Simulation summary

CaB6 [Pm-3m], (110) surface, 8.8 Å film by PBE -> work function 5.08 eV [experiment: CaB6 (Pm-3m): work function 2.9 eV (thermionic)]
MnFe, (101) thin film, ~8 Å thick ({111} of the parent cubic lattice) by PBE (remark: doubtful) -> work function 4.78 eV
Sm2O2Te(101) surface [I4/mmm], thickness t = 3.8 Å by PBEsol -> work function 3.71 eV
ordered Ba2Hg0.5Cd0.5Sn(10-10) surface [R-3m], thickness t = 3.5 Å by PBE -> work function 2.60 eV
delta-TiN(001) surface, thickness t = 10.6 Å by PBE -> work function 2.92 eV [experiment: TiN (Fm-3m): work function 4.5 eV]
GeSb2Te4 [R3m], sheet, 2 layers by rev-vdW-DF2 (remark: doubtful) -> work function 4.41 eV
SiTiN2(11-20) surface [R-3m], thickness t = 5.6 Å by PBEsol -> work function 4.14 eV
TiIrO4(100) surface [Cmmm], thickness t = 12.7 Å by rev-vdW-DF2 -> work function 6.04 eV
Fe2Pt3Ni(001) surface [P2/m], thickness t = 19.8 Å by RPBE -> work function 4.95 eV
Ga3As2Sb [I-4m2], (100) surface, 6.2 Å film by PBE (remark: doubtful) -> work function 4.65 eV
MoNiSi, (110) thin film, ~10 Å thick, indexed on the ordered crystal's axes, outermost Mo replaced by Nb by PW91 -> work function 4.42 eV
CrB-type ScSi(001) surface [Cmcm], thickness t = 7.3 Å by PBEsol -> work function 3.69 eV
Mg3Li2Au(10-10) surface [P-3m1], thickness t = 12.0 Å by PBE -> work function 2.69 eV
B33 ZrNi(001) surface, thickness t = 10.1 Å by PBEsol -> work function 3.96 eV
PtNiGe2 [Pmn21], (010) surface, 11.2 Å film by PW91 -> work function 4.69 eV
fcc In(001) surface, thickness t = 16.8 Å by PW91 -> work function 3.92 eV [experiment: In (I4/mmm): work function 4.09 eV (polycrystal, photoelectric effect)]
Al2Cu(110) surface [Pmmm], thickness t = 4.3 Å by AM05 -> work function 4.21 eV
CuS(001) surface [Cmcm], thickness t = 21.1 Å by LDA -> work function 4.00 eV
NiSi(001) surface [Pmmn], thickness t = 9.4 Å by PBEsol -> work function 4.60 eV [experiment: NiSi (Pnma): work function 4.84 eV (approximate value)]
ordered Co2Hf0.5Zr0.5Si2(010) surface [C2/m], thickness t = 5.5 Å by RPBE -> work function 4.12 eV
Mg3Ru2 [P4132], (001) surface, 7.0 Å film by PBE -> work function 3.82 eV
NiSi2(111) surface [Fm-3m], thickness t = 18.7 Å by PBEsol -> work function 4.58 eV [experiment: NiSi2 (Fm-3m): work function 5.03 eV]
NiCuAl(100) surface [I4mm], thickness t = 4.4 Å by PBEsol -> work function 4.50 eV
TaC, (001) film, about 11 Å thick, with Zr for the outermost Ta by PBE -> work function 2.76 eV
FeCl2 [P42/mnm], (100) surface, 11.9 Å film by PBE (remark: not the ground state) -> work function 5.55 eV
Ni [Fm-3m], (111) surface, 4.0 Å film by r2SCAN -> work function 5.01 eV [experiment: work function 5.2 eV ((111) face)]
GaSbTe3 [R3m], sheet, 3 layers by PBEsol+D3(BJ) (remark: doubtful) -> work function 4.82 eV
HfSeTe [P2/m], sheet, 1 layer by HSEsol (remark: doubtful: the step to a band edge, which was taken from another method's bands, may not hold here) -> work function 4.97 eV
WTiO4(100) surface [I-4m2], thickness t = 7.8 Å by PBE -> work function 3.84 eV
marcasite FeTe2(110) surface [Pnnm], thickness t = 11.9 Å by LDA (remark: doubtful) -> work function 4.98 eV
Ag3Sn, (100) thin film, around 7 angstroms thick, outermost silver swapped out for palladium by PBE -> work function 4.43 eV
ordered Ta0.5Nb0.5Sb(010) surface [Imm2], thickness t = 9.3 Å by PBEsol -> work function 4.63 eV